CaMgSi in Pnma (-2.25% biaxial strain parallel to (001), zero out-of-plane strain) was studied in GGA-PBEsol, where its average distance from each atom to its closest neighbor equals 2.804 Å, its shortest Ca nearest-neighbour distance equals 3.038 Å and its d_max from Ca to its first coordination shell equals 3.384 Å. Within GGA-PBEsol, ordered Ga0.25Al0.75N in Cm (-1.5% biaxial strain parallel to (001), zero out-of-plane strain) is found to have an average distance from each atom to its closest neighbor of 1.878 Å, a shortest Al nearest-neighbour distance of 1.866 Å and a d_max from Al to its first coordination shell of 1.891 Å. Within GGA-PBEsol, YScO3 in R-3c (with the lattice vectors of YLuO3) is found to have an average distance from each atom to its closest neighbor of 2.173 Å and an avg. NN distance at the Sc site (6 neighbors) of 2.162 Å. Within LDA, CaHfH6 in C2/m (on the lattice of SrHfH6) is found to have an average distance from each atom to its closest neighbor of 2.026 Å and an avg. NN distance at the Ca site (8 neighbors) of 2.295 Å. AlAs in R-3m (with the lattice vectors of AlSb) was studied in GGA-PBE, where its average distance from each atom to its closest neighbor equals 3.140 Å and its avg. NN distance at the As site (12 neighbors) equals 3.206 Å. Within GGA-PBEsol, Heusler FeCo2In (under uniaxial strain of +2% in the [111] direction, other dimensions fixed) is found to have an average distance from each atom to its closest neighbor of 2.550 Å, a shortest In nearest-neighbour distance of 2.559 Å and a d_max from In to its first coordination shell of 2.580 Å. VMoN2 in P-3m1 (+3% biaxial strain in the (0001) plane, other dimensions held) was studied in GGA-PBEsol, where its average distance from each atom to its closest neighbor equals 2.117 Å, its shortest V nearest-neighbour distance equals 2.093 Å and its d_max from V to its first coordination shell equals 2.093 Å. TiVO4 in Cmmm (with the lattice vectors of TiNbO4) was studied in GGA-PBEsol, where its average distance from each atom to its closest neighbor equals 1.951 Å and its avg. NN distance at the V site (6 neighbors) equals 1.971 Å. A 2D slab of NbReS3Se was studied in GGA-PBE, where its average distance from each atom to its closest neighbor equals 2.430 Å, its thickness d from the bottommost to the topmost atom equals 3.308 Å, its lattice parameter along the a axis equals 3.246 Å, its b lattice parameter equals 5.618 Å and its avg. NN distance at the Re site (6 neighbors) equals 2.445 Å. Within GGA-PBEsol, SnSi2O6 in C2 (+5.4% shear strain between [001] and [010]) is found to have an average distance from each atom to its closest neighbor of 1.662 Å, a shortest Si nearest-neighbour distance of 1.622 Å and a d_max from Si to its first coordination shell of 1.642 Å. PtNi3GeSi3 in Pm (under uniaxial strain of +3% in the [001] direction, other dimensions fixed) was studied in GGA-PBE, where its average distance from each atom to its closest neighbor equals 2.360 Å, its shortest Ge nearest-neighbour distance equals 2.349 Å and its d_max from Ge to its first coordination shell equals 2.547 Å. Within GGA-PBEsol, CuV2O6 in P-1 (+1.5% biaxial strain in the (010) plane, other dimensions held) is found to have an average distance from each atom to its closest neighbor of 1.740 Å, a shortest V nearest-neighbour distance of 1.662 Å and a d_max from V to its first coordination shell of 1.986 Å.